- rhombohedral CaGeSi (11-20) in R3m, 9.8 Å film: PBE+D3(BJ) (remark: doubtful: it includes the strain energy of another functional's geometry) γ_surf 1.10 J m-2